AlAs [I-4m2], neutral As vacancy, under -1% of biaxial strain in the (001) plane, 32-atom cell, Al-rich / MACE-MPA-0 (machine-learned potential) / formation energy E_f 2.29 eV
TiSnS2Te2 [P3m1, trigonal], neutral Ti vacancy defect (Vac_Ti), 24-atom cell, chemical potentials of the pure elements / PBE+D3(BJ) / formation energy E_f 3.93 eV
Pb2AlNbO6 [P4/mmm], neutral O vacancy (next to 1 Al and 1 Nb), 30-atom cell, from the pure elements / SevenNet-l3i5 (machine-learned potential) / formation energy E_f 4.41 eV
NaInW2O8 [P2, monoclinic], neutral W vacancy defect (Vac_W) (4-fold site), 24-atom cell, chemical potentials of the pure elements / PBE (remark: doubtful: it includes the strain energy of another functional's geometry) / formation energy E_f 11.69 eV
ZrTiS4 [P-3m1, trigonal], neutral Ti vacancy defect (Vac_Ti), 24-atom cell, chemical potentials of the pure elements / SCAN (remark: doubtful: it includes the strain energy of another functional's geometry) / formation energy E_f 8.07 eV
HfNbC2 [R-3m, rhombohedral], neutral C vacancy defect (Vac_C), 28-atom cell, chemical potentials of the pure elements / PBEsol / formation energy E_f 0.69 eV
WMo3N4 [P-6m2, hexagonal], neutral H interstitial defect (H_i), 32-atom cell, chemical potentials of the pure elements / PET-OMat-S (machine-learned potential) / formation energy E_f 1.73 eV
Ti6InAlC2 [P4/mmm, tetragonal], neutral Ti vacancy defect (Vac_Ti) (site 3 of 3), 30-atom cell, chemical potentials of the pure elements / SevenNet-0 (machine-learned potential) / formation energy E_f 2.97 eV
WIr3O8 [Immm, orthorhombic], neutral N interstitial defect (N_i), 24-atom cell, chemical potentials of the pure elements / PBE / formation energy E_f 3.36 eV
Ga2AlAs3 [I-4m2, tetragonal], neutral As vacancy defect (Vac_As) (next to 4 Ga), (001) biaxial strain ε = +1%, 30-atom cell, relative to the pure elements / PBE / formation energy E_f 3.34 eV
InAl2N3 [P3m1, trigonal], neutral N vacancy defect (Vac_N) (site 3 of 6), 48-atom cell, chemical potentials of the pure elements / r2SCAN / formation energy E_f 1.77 eV
Si6Ge5Sn [P3m1], neutral Si vacancy (site 4 of 6), 36-atom cell, from the pure elements / LDA (remark: doubtful: it includes the strain energy of another functional's geometry) / formation energy E_f 2.70 eV